Simulation summary

| formula | system | functional | remark | result |
|---|---|---|---|---|
| reaction Hf(CH3)(Cp)* → Hf(CH3)* + (Cp)* on Hf/N-terminated HfN(100) | - | r²SCAN+rVV10//rev-vdW-DF2 | this method puts whole depositions too far uphill | reaction energy (each species adsorbed separately) 1.18 eV |
| non-crystalline SrTiO3 | reaction Sr-O + HCl → Sr-Cl + H-O of one molecule with one Sr-O bond, single typical site, bond length 2.59 Å, first shell of target Sr: 7 O, of leaving O: 1 Ti and 3 Sr, angles to the bond at O: 89°, 97°, 110° | rev-vdW-DF2 on r²SCAN+rVV10 geometries | the same calculation in r2SCAN+rVV10 missed its lab check on reaction energies; a learned potential made the glass; other bonds change too; the search is unsure in glasses with a metal; the molecule falls apart with no barrier; includes a lasting rearrangement of the glass | reaction energy (from the free gas and the empty glass, negative if favourable) -0.12 eV |
| the reaction ZrCp2Cl2* + Al(CH3)2* → ZrCp2Cl* + Al(CH3)2Cl* on Al-terminated D023-ZrAl3(110) | - | r²SCAN+rVV10//rev-vdW-DF2 | this method puts whole depositions too far uphill | reaction energy (each species adsorbed separately) -0.52 eV |
| decomposition of adsorbed HCOOH to adsorbed HCO and adsorbed OH on Ir(211) with 12.8 preadsorbed F atoms per nm² | A = 1.09 nm² | r²SCAN+rVV10//rev-vdW-DF2 | not checked against measurements; the layer rearranges into a higher form than its reference, and a lower one may exist | reaction energy (each species adsorbed separately) 0.52 eV |
| the reaction TiCpCl2* → TiCl2* + (Cp)* on Si/Ti-terminated C54-TiSi2(131) (axes a < b < c) | - | optB88-vdW//rev-vdW-DF2 | this method puts whole depositions too far uphill | reaction energy (each species adsorbed separately) -0.22 eV |
| CH3OH* → CH2OH* + H* on Mo(110) precovered with 12.5 CO/nm² | A = 1.12 nm² | rev-vdW-DF2 | not checked against measurements | reaction energy (each species adsorbed separately) 0.32 eV |
| reaction Al(N(CH3)2)(Cp)* → Al(N(CH3)2)* + (Cp)* on Al/Cu-terminated η2-CuAl(001) (axes b < c < a) | - | RPBE//rev-vdW-DF2 | this method puts whole depositions too far uphill | reaction energy (each species adsorbed separately) -0.02 eV |
| the reaction Al(CH2CHCH2)* → Al* + CH2CHCH2* on Al-terminated Ni2Al3(10-11) | - | r²SCAN+rVV10//rev-vdW-DF2 | this method puts whole depositions too far uphill | reaction energy (each species adsorbed separately) -0.66 eV |
| otherwise H-terminated Ge(001)-(2×1) | reaction GeH2* → Ge* + H2(g) (elimination from an adsorbed fragment; the group's H leaves with one of its own H atoms) bridging neighbouring atoms of two dimers in one row (Ge and Ge), surface supercell of 2.56 nm² | ωB97M-V//r²SCAN+rVV10 with a CCSD(T) cluster correction | not checked against measurements | reaction energy (to the separated products) 0.57 eV; reaction energy (to the adsorbed products, before desorption) 0.55 eV; desorption energy of the gaseous product 0.02 eV |
| Si2H6(ads) → SiH3SiH2(ads) + H(ads) on acetylacetonate-covered Rh(211) (1.7 ligands/nm²) | 1.78 nm² cell, acac: acetylacetonate | rev-vdW-DF2 | not checked against measurements; it may split as it lands | reaction energy (each species adsorbed separately) -1.97 eV |
| fluorinated α-Al2O3(0001), with 15.3 F per nm² | ligand transfer F* + SiH2Cl2 → Cl* + SiH2FCl, which hands Cl to a top Al atom (originally bonded to 3 O and 3 F), 1.37 nm² cell | RPBE//r²SCAN+rVV10 | not checked against measurements; a surface atom is also pulled from its site; the product has a lower form | reaction energy (from the separated reactants to the separated products) 1.59 eV; desorption energy of the gaseous product -0.09 eV |
| Mo(C6H6)2* dissociation to Mo(C6H6)* + C6H6* on Mo5Si3(110)-Si | - | rev-vdW-DF2 | this method puts whole depositions too far uphill | reaction energy (each species adsorbed separately) -2.30 eV |
| the reaction SiH3SiH2SiH2* → SiH2SiH2* + SiH3* on Si-terminated HfSi(210) (axes b < c < a) | - | r²SCAN+rVV10//rev-vdW-DF2 | not checked against measurements; an adsorbate has partly split | reaction energy (each species adsorbed separately) -0.45 eV |
| CH3OH* → CH2OH* + H* step on the (0001) facet of Ru precovered with 0.6 p-cymene per nm² | 1.59 nm² cell, cymene: p-cymene | rev-vdW-DF2 | not checked against measurements | reaction energy (each species adsorbed separately) -0.24 eV |
| hydrogen-covered silicon (001) 2×1 surface | reaction Si(SiH3)4(g) + H* → Si(SiH3)3* + SiH4(g) (exchange with a surface group; the two bonds swap partners) at a surface Ge atom next to Ge, surface supercell of 2.36 nm² | HSE06-D3(BJ)//r²SCAN+rVV10 | not checked against measurements | reaction energy (from the separated reactants to the separated products) -0.94 eV |
| non-crystalline SiO2 bearing 4.1 surface OH groups per nm² | reaction O-H* + O-In(OH)2* → (O)2In(OH)* + H2O (condensation; following O-H* + InMe3 → O-InMe2* + CH4 and then O-InMe2* + H2O → O-InMe(OH)* + CH4 and then O-InMe(OH)* + H2O → O-In(OH)2* + CH4; the grafted In is bonded to one O and one OH of the surface), simulation cell of area 1.45 nm² | HSE06-D3(BJ)//r²SCAN+rVV10 with a CCSD(T) cluster correction | not checked against measurements; one patch of a glass that a learned potential made | reaction energy (to the separated products) 0.95 eV; reaction energy (to the adsorbed products, before desorption) 0.08 eV; desorption energy of the gaseous product 0.87 eV |